1. Ga-substituted wurtzite AlN (16.7% cation-site substitution), stress-free, one quasi-random Al40Ga8N48 cell, single domain: r²SCAN (remark: not checked against measurements) elastic constant C11 399 GPa, elastic constant C12 137 GPa, elastic constant C13 102 GPa, elastic constant C33 393 GPa, elastic constant C44 117 GPa
2. polar orthorhombic (Pca21) Hf0.5Zr0.5O2 with Y on 12.5% of the cation sites and W on 6.25% of the cation sites, stress-free, one quasi-random Hf13Zr13Y4W2O64 cell, single domain, axis 1 the long one and 3 along the polarization as counted from fluorite: r²SCAN (remark: not checked against measurements) elastic constant C11 291 GPa, elastic constant C22 359 GPa, elastic constant C33 358 GPa, elastic constant C23 118 GPa, elastic constant C13 84 GPa, elastic constant C12 111 GPa
3. wurtzite-type Al0.75Sc0.25N with zinc substituted on 4.17% and silicon on 4.17% of the cation sites, stress-free, one quasi-random Al32Sc12Si2Zn2N48 cell, single domain: HSE (remark: not checked against measurements) elastic constant C11 329 GPa, elastic constant C12 146 GPa, elastic constant C13 128 GPa, elastic constant C33 249 GPa, elastic constant C44 104 GPa
4. polar orthorhombic Hf0.5Zr0.5O2 (space group 29) with cation-site Be at 9.38% and compensating O vacancies on 4.69% of the O sublattice, stress-free, one quasi-random Zr15Hf14Be3O61 cell, single domain, axis 1 the long one and 3 along the polarization as counted from fluorite: DFT-LDA (remark: not checked against measurements) elastic constant C11 353 GPa, elastic constant C22 340 GPa, elastic constant C33 350 GPa, elastic constant C23 126 GPa, elastic constant C13 129 GPa, elastic constant C12 148 GPa
5. polar orthorhombic (Pca21) HfO2 with Sr on 6.25% of the cation sites and compensating vacancies on 3.12% of the O sites, with the dopants filling adjacent cation planes in turn, normal to the polar phase's c axis, stress-free, Hf30Sr2O62 cell, single domain, axis 1 the long one and 3 along the polarization as counted from fluorite: DFT-LDA (remark: not checked against measurements) elastic constant C11 398 GPa, elastic constant C22 343 GPa, elastic constant C33 370 GPa, elastic constant C23 115 GPa, elastic constant C13 133 GPa, elastic constant C12 159 GPa
6. wurtzite GaN with Sc on 41.7% of the cation sites, (0001) film at 0% biaxial strain, one quasi-random Ga28Sc20N48 cell, single domain: GGA-PBEsol (remark: not checked against measurements) elastic constant C11 262 GPa, elastic constant C12 138 GPa, elastic constant C13 124 GPa, elastic constant C33 191 GPa, elastic constant C44 71 GPa
7. wurtzite GaN doped with Sc (25% of all cation sites), with the dopants filling adjacent c-planes in sequence, stress-free, Ga36Sc12N48 cell, single domain: HSE (remark: not checked against measurements) elastic constant C11 316 GPa, elastic constant C12 121 GPa, elastic constant C13 107 GPa, elastic constant C33 322 GPa, elastic constant C44 60 GPa
8. o-Hf0.5Zr0.5O2 (Pca2₁, polar), stress-free, one quasi-random Hf16Zr16O64 cell, single domain, axis 1 the long one and 3 along the polarization as counted from fluorite: GGA-PBEsol (remark: not checked against measurements) elastic constant C11 382 GPa, elastic constant C22 388 GPa, elastic constant C33 377 GPa, elastic constant C23 129 GPa, elastic constant C13 116 GPa, elastic constant C12 151 GPa
9. Lu-substituted wurtzite GaN (33.3% cation-site substitution), (0001) film at -1% biaxial strain, one quasi-random Ga32Lu16N48 cell, single domain: r²SCAN (remark: not checked against measurements) elastic constant C11 266 GPa, elastic constant C12 136 GPa, elastic constant C13 121 GPa, elastic constant C33 243 GPa, elastic constant C44 65 GPa
10. polar orthorhombic (Pca21) Hf0.5Zr0.5O2 with In on 12.5% of the cation sites and Ta on 12.5% of the cation sites, stress-free, one quasi-random Hf12Zr12In4Ta4O64 cell, single domain, axis 1 the long one and 3 along the polarization as counted from fluorite: DFT-LDA (remark: not checked against measurements) elastic constant C11 373 GPa, elastic constant C22 389 GPa, elastic constant C33 370 GPa, elastic constant C23 134 GPa, elastic constant C13 115 GPa, elastic constant C12 155 GPa
11. wurtzite AlN with Zn on 8.33% of the cation sites and Hf on 8.33% of the cation sites, (0001) film at -2% biaxial strain, one quasi-random Al40Zn4Hf4N48 cell, single domain: r²SCAN (remark: not checked against measurements) elastic constant C11 392 GPa, elastic constant C12 167 GPa, elastic constant C13 119 GPa, elastic constant C33 374 GPa, elastic constant C44 97 GPa
12. wurtzite Al0.67Sc0.33N with Ga on 25% of the cation sites, stress-free, one quasi-random Al20Sc16Ga12N48 cell, single domain: r²SCAN+rVV10 (remark: not checked against measurements) elastic constant C11 303 GPa, elastic constant C12 148 GPa, elastic constant C13 131 GPa, elastic constant C33 221 GPa, elastic constant C44 92 GPa
13. polar orthorhombic Hf0.5Zr0.5O2 (space group 29) with cation-site Cd at 6.25% and compensating O vacancies on 3.12% of the O sublattice, stress-free, one quasi-random Hf15Zr15Cd2O62 cell, single domain, axis 1 the long one and 3 along the polarization as counted from fluorite: GGA-PBEsol (remark: not checked against measurements) elastic constant C11 345 GPa, elastic constant C22 350 GPa, elastic constant C33 356 GPa, elastic constant C23 125 GPa, elastic constant C13 118 GPa, elastic constant C12 142 GPa
14. polar orthorhombic Hf0.5Zr0.5O2 (space group 29) with cation-site Er at 6.25% and compensating O vacancies on 1.56% of the O sublattice, (001) film at -2% biaxial strain, one quasi-random Hf15Zr15Er2O63 cell, single domain, axis 1 the long one and 3 along the polarization as counted from fluorite: r²SCAN (remark: not checked against measurements) elastic constant C11 427 GPa, elastic constant C22 396 GPa, elastic constant C33 416 GPa, elastic constant C23 147 GPa, elastic constant C13 136 GPa, elastic constant C12 192 GPa
15. Pca21-phase ZrO2 doped with 6.25% Gd and 3.12% Si (cation-site basis) and containing 1.56% compensating O vacancies (O-site basis), stress-free, one quasi-random Zr29Gd2SiO63 cell, single domain, axis 1 the long one and 3 along the polarization as counted from fluorite: HSE (remark: not checked against measurements) elastic constant C11 304 GPa, elastic constant C22 369 GPa, elastic constant C33 376 GPa, elastic constant C23 123 GPa, elastic constant C13 100 GPa, elastic constant C12 118 GPa
16. polar orthorhombic HfO2 (space group 29) with cation-site La at 18.8% and compensating O vacancies on 4.69% of the O sublattice, stress-free, one quasi-random Hf26La6O61 cell, single domain, axis 1 the long one and 3 along the polarization as counted from fluorite: r²SCAN+rVV10 (remark: not checked against measurements; the polar phase is strongly distorted) elastic constant C11 316 GPa, elastic constant C22 345 GPa, elastic constant C33 340 GPa, elastic constant C23 130 GPa, elastic constant C13 111 GPa, elastic constant C12 124 GPa
17. polar orthorhombic HfO2 (space group 29) with cation-site Gd at 6.25% and compensating O vacancies on 1.56% of the O sublattice, (001) film at -2% biaxial strain, one quasi-random Hf30Gd2O63 cell, single domain, axis 1 the long one and 3 along the polarization as counted from fluorite: r²SCAN (remark: not checked against measurements) elastic constant C11 436 GPa, elastic constant C22 401 GPa, elastic constant C33 422 GPa, elastic constant C23 147 GPa, elastic constant C13 138 GPa, elastic constant C12 190 GPa
18. polar orthorhombic (Pca21) HfO2 with Lu on 3.12% of the cation sites and Nb on 3.12% of the cation sites, stress-free, one quasi-random Hf30LuNbO64 cell, single domain, axis 1 the long one and 3 along the polarization as counted from fluorite: r²SCAN+rVV10 (remark: not checked against measurements) elastic constant C11 402 GPa, elastic constant C22 414 GPa, elastic constant C33 401 GPa, elastic constant C23 133 GPa, elastic constant C13 117 GPa, elastic constant C12 155 GPa
19. wurtzite Al0.75Sc0.25N with substitutional Ca (4.17% of cations) and substitutional O (4.17% of anions), stress-free, one quasi-random Al34Sc12Ca2N46O2 cell, single domain: r²SCAN+rVV10 (remark: not checked against measurements) elastic constant C11 312 GPa, elastic constant C12 145 GPa, elastic constant C13 126 GPa, elastic constant C33 235 GPa, elastic constant C44 100 GPa
20. polar Pca2₁ phase of HfO2 with 6.25 cat.% Si, (111) film at -2% biaxial strain, one quasi-random Hf30Si2O64 cell, single domain, axis 1 the long one and 3 along the polarization as counted from fluorite: r²SCAN (remark: not checked against measurements) elastic constant C11 323 GPa, elastic constant C22 406 GPa, elastic constant C33 400 GPa, elastic constant C23 147 GPa, elastic constant C13 98 GPa, elastic constant C12 141 GPa
21. Y-substituted polar orthorhombic ZrO2 with Y on 6.25% of cation sites, having compensating vacancies on 1.56% and uncompensated vacancies on 3.12% of its O sites, stress-free, one quasi-random Zr30Y2O61 cell, single domain, axis 1 the long one and 3 along the polarization as counted from fluorite: r²SCAN (remark: not checked against measurements) elastic constant C11 331 GPa, elastic constant C22 358 GPa, elastic constant C33 352 GPa, elastic constant C23 120 GPa, elastic constant C13 105 GPa, elastic constant C12 130 GPa
22. polar orthorhombic (Pca21) HfO2 with uncompensated vacancies on 1.56% of the O sites, stress-free, Hf32O63 cell, single domain, axis 1 the long one and 3 along the polarization as counted from fluorite: r²SCAN (remark: not checked against measurements) elastic constant C11 388 GPa, elastic constant C22 410 GPa, elastic constant C33 397 GPa, elastic constant C23 131 GPa, elastic constant C13 112 GPa, elastic constant C12 149 GPa
23. wurtzite-type Al0.67Sc0.33N with zinc substituted on 4.17% and hafnium on 4.17% of the cation sites, stress-free, one quasi-random Al28Sc16Hf2Zn2N48 cell, single domain: GGA-PBEsol (remark: not checked against measurements) elastic constant C11 284 GPa, elastic constant C12 149 GPa, elastic constant C13 135 GPa, elastic constant C33 165 GPa, elastic constant C44 93 GPa
24. w-Al0.67Sc0.33N with 18.8% Hf and 6.25% compensating vacancies on the cation sublattice, stress-free, one quasi-random Al20Sc16Hf9N48 cell, single domain: r²SCAN (remark: not checked against measurements) elastic constant C11 259 GPa, elastic constant C12 162 GPa, elastic constant C13 132 GPa, elastic constant C33 131 GPa, elastic constant C44 116 GPa